With PBEsol, we obtain for TaNbO4 (Pmmm) (at 9 GPa) a near-Fermi-level density of states (DOS, window half-width ≈ 0.4 eV) of 0.411 states/eV per atom.
Calculations on Cu2ZnZrS4 (I-4) with PET-OMat-S (machine-learned potential) yield an elastic stiffness c44 of 26.48 GPa.
Calculations on Cd4SSeTe2 (R3m) (+4.5% biaxial strain in the (0001) plane, other dimensions held) with Stillinger-Weber (force field) yield an energy relative to the unstrained structure of 41.30 meV atom⁻¹ and an avg. in-plane stress (+ = tension) of 4.563 GPa.
Calculations on CsICl2 (R-3m) (+4.5% shear strain between [0001] and [1-100]) with MACE-MPA-0 (machine-learned potential) yield a lowest zone-center optical phonon frequency (negative if imaginary) of 24.47 cm^-1.